{"formula": "gallium monosulfide", "sg": "P-6m2, no. 187", "xc": "PBE+D3", "effective mass of electrons [m0]": 0.18}
{"formula": "ordered Ca0.5Sr0.5TiO3", "sg": "Amm2, no. 38", "xc": "r²SCAN", "effective mass of electrons [m0]": 0.69}
{"formula": "2H-SiC", "sg": "P63mc", "case": "-2.25% uniaxial strain along [11-20], other dimensions held", "xc": "PBEsol", "effective mass of electrons [m0]": 0.35, "experiment": "unstrained SiC (alpha, wurtzite, P63mc): electron mass = 0.6 m_e (300 K)"}
{"formula": "ordered In0.4Ga0.2Al0.4P", "sg": "Cm, no. 8", "xc": "LDA", "effective mass of electrons [m0]": 0.12}
{"formula": "ordered Sn0.5Si0.5O2", "sg": "P2, no. 3", "xc": "r²SCAN", "effective mass of electrons [m0]": 0.57}
{"formula": "ordered Sc0.25Ga0.25Al0.5N", "sg": "Pm, no. 6", "case": "sheared by +5.4% between the [001] and [010] axes", "xc": "PBE", "effective mass of electrons [m0]": 0.31}
{"formula": "antifluorite dipotassium telluride", "case": "sheared by +2.25% between the [001] and [110] axes", "xc": "r²SCAN+D3(BJ)", "effective mass of electrons [m0]": 0.31}
{"formula": "ordered BaHf0.5Zr0.5O3", "sg": "P4/mmm, no. 123", "case": "(110) biaxial strain, ε = -0.8%", "xc": "SCAN", "effective mass of electrons [m0]": 0.51}